Simulation summary

DFT-r2SCAN run on ordered In0.25Ga0.75P0.25As0.75 [P1], (010)-oriented surface, 4.0 Å film finished: ionization energy = 5.52 eV